Simulation summary

HSE06+D3(BJ) predicts that Hg substituting for Al (next to 1 Cl) in Al2Te2ClI [Cm] (1 in 12) (remark: doubtful: it includes the strain energy of another functional's geometry) has a substitution energy of 2.76 eV. SCAN+rVV10 gives rhodium replacing iridium in A15 IrMo<sub>3</sub> (site fraction 1/8) a density of states within about 0.4 eV of the Fermi level of 1.013 states/eV per atom. HSE predicts that an ultrathin sheet of I<sub>6</sub>Li<sub>2</sub>Te has an ionization energy of 6.89 eV. BEEF-vdW gives Co substituting for Hg in β-HgS [F-43m] (1 in 16) a substitution energy of -0.17 eV. GGA-PBEsol gives FH<sub>2</sub>K<sub>3</sub> [P-3m1, trigonal] an elastic constant C44 of 14.56 GPa, a Poisson's ratio (Hill average) of 0.224, a longitudinal speed of sound in a polycrystal of 4.469 km/s, a transverse speed of sound in a polycrystal of 2.665 km/s and an elastic Debye temperature of 320.2 K. HSE predicts that rhodium replacing silicon in Co<sub>2</sub>FeSi [Fm-3m, cubic] (site fraction 1/8) (remark: doubtful) has a density of states within about 0.4 eV of the Fermi level of 0.141 states/eV per atom and a net spin moment of the cell of 49 μB. GGA-PBEsol gives chalcopyrite CdP<sub>2</sub>Sn [I-42d, tetragonal] a formation energy of -0.09 eV/atom. Measurements on CdP2Sn (I-42d) find a formation enthalpy of -89.8 kJ/mol, or -0.233 eV/atom. HSE predicts that BCo<sub>2</sub>Fe [Pnma, orthorhombic] has a density of states within about 0.4 eV of the Fermi level of 0.305 states/eV per atom, a spin polarisation near the Fermi level of -31.03 % and a largest spin moment on one atom of 3.110 μB.